First-principles data

compound, symmetry, functional, result
GaMoO4, No. 109, r2SCAN+U+rVV10, modulus of elasticity in shear 106 GPa; modulus of elasticity 275 GPa
HgCd4Te5(11-20) slab, No. 160, "HSE06, as a correction to r2SCAN+rVV10", ionisation potential at the HSE06 level 5.57 eV; HSE06 electron affinity 4.55 eV